## ScGa3Al4N8 in Pm
GGA-PBEsol results
mean distance between the scandium site and the 4 closest atoms: 2.038 Å

## monoclinic Rb6ScAlO6 in Cm
GGA-PBE results
mean distance between the scandium site and the 4 closest atoms: 2.011 Å

## monoclinic ScGa3O6 in Cm
GGA-PBE results
mean distance between the scandium site and the 4 closest atoms: 2.033 Å

## monoclinic ScGaAl4N6 in Cm
GGA-PBEsol results
mean distance between the scandium site and the 4 closest atoms: 2.048 Å